Calculated properties

When the (1 1 0) cubic CoHfMnNb surface in F-43m, cubic (6.5 Å thick film) is calculated with r²SCAN, the calculated E_gap is 0.00 eV.